DFT results

Compound & Space group & Method & Remark & Mixing enthalpy with respect to Cmcm RuBiO4 and Cmcm TiBiO4 [meV atom⁻¹] \\
\hline
orthorhombic TiRuBi2O8 & Amm2 & SevenNet-0 (machine-learned potential) & doubtful: the cell and its end members may not have kept one structure & -27.31 \\